Simulation summary

Crystal, Space group, Case, Functional, Remark, Result
monoclinic HfO2, P21/c, "Nb on Hf's site next to Sc on Hf's site, charge -1, spin 1/2, about C1 symmetry, nucleus: O with 1 Nb at 1.96 Å, 1 Hf at 2.10 Å and 1 Sc at 2.10 Å, 1.96 Å from the atom with the most spin", r2SCAN on HSE06 geometries, in a test radical the isotropic part was over 25% off the all-electron value, isotropic ¹⁷O hyperfine coupling a 0.82 MHz; axial ¹⁷O hyperfine coupling b (A∥ = a + 2b) -4.36 MHz
amorphous SiO2 on the (101) surface of rutile SnO2, -, model's only Si atom bonded to five O in the amorphous SiO2 in a stack, PBEsol on HSE06 geometries, atoms' shifts narrowly missed their lab check; one small model of the interface; the frozen core made Si's shifts 12% too large in test molecules, initial-state Si 2p binding-energy shift (relative to the mean line inside the amorphous SiO2) 0.58 eV
zinc-blende AlSb, -, "interstitial silicon atom (Si(i)), charge +2, no free-carrier scattering, 1e20 defects/cm³", PBEsol (partly with r2SCAN force constants) + T-matrix and Boltzmann transport, the same calculation in r2SCAN missed its lab check on dopants that give free carriers; the defect's scattering is probably a little low, reduction of the lattice thermal conductivity at 300 K 42 %; added thermal resistivity at 300 K 18 m K/kW
non-crystalline In-Ga oxide of metal composition In:Ga = 1:2, -, "O atom (bonded to 3 In and 1 Ga; 3.81 Å from the defect) at an O vacancy holding one H (charge +1; as H on metal; the missing O was bonded to 1 In and 2 Ga; nearest metals Ga at 1.7 Å, In at 2.0 Å, Ga at 2.6 Å, Ga at 3.3 Å and In at 3.4 Å)", HSE06 on r2SCAN geometries, such values missed their lab check; a learned potential made the glass, quadrupole coupling C_Q of ¹⁷O 2.12 MHz
an O vacancy with added 2 F near the interface of SiO2 on the polar faces of 4H-SiC, -, "3.1 Å into the amorphous SiO2 from interface 1, the Si face, (0001), of 4H-SiC against SiO2", HISS, one site in one model; shallow levels aren't counted; its depth differs with its charge, stable charge across the gap of 4H-SiC 0.00 e
amorphous In-Zn oxide (In:Zn = 1:5), -, "mean spectrum of 8 random O atoms, defect-free, quenched sample 5, 1 eV broadening, energy scale calibrated to ZnO's measured peak", r2SCAN with a full core hole, such values missed their lab check; a learned potential made the glass, onset of the O K-edge absorption (where the cross-section reaches 0.25 Mb) 531.92 eV; centroid of the O K-edge absorption (over 528 to 548 eV) 538.49 eV; peak energy of the O K-edge absorption (1st of 2 peaks) 534.8 eV; peak energy of the O K-edge absorption (2nd of 2 peaks) 537.3 eV
bare Ta(110), -, "W atom (in Cl3W; bonded to 3 Cl, and to 4 Ta of the surface) of the adsorbed product of the step WCl4* → WCl3* + Cl* (earlier: WCl5 dissociates at its bond to Cl), coverage 0.81 per nm²", r2SCAN on r2SCAN+rVV10 geometries, the product may have lower forms, "Bader charge of W (ground state) 0.04 e; Bader charge of W (with the core hole, counting its charge) -0.26 e; adsorbate's gain of Bader electrons with the core hole (which overstates the charge transfer) 1.23"
the gas-phase insertion TaH3Cp2 + SiCl2 → TaH2(SiHCl2)Cp2, -, -, ωB97X-D3(BJ), -, reaction entropy at 298 K and 1 bar -182.1 J/(mol K); zero-point contribution to the reaction enthalpy 10.2 kJ/mol